[r2SCAN meta-GGA] stannite Cu₂CdSnSe₄, pressurized to 2 GPa: change in volume = -3.036 %
[DFT (PBE)] hexagonal BaZrSe₃ (#194), pressurized to 1 GPa: change in volume = -2.773 %
[PBE+D3(BJ)] WReSSe₃ (#156), pressurized to 2 GPa: change in volume = -3.958 %
[DFT (PBEsol)] ScAg₄ (#87), pressurized to 6 GPa: change in volume = -4.623 %
[DFT (PBEsol)] SiGe (#156), pressurized to 3 GPa: change in volume = -3.346 %
[DFT (PBEsol)] hexagonal-diamond Ge (#194), pressurized to 4.5 GPa: change in volume = -5.713 %
[DFT (PBE)] Y3Si6N11 (P4bm), at 1.5 GPa: change in volume = -1.044 %
[PBE+D3(BJ)] Bi₂Sb₂S₃Se₃ (#160), pressurized to 2 GPa: change in volume = -4.396 %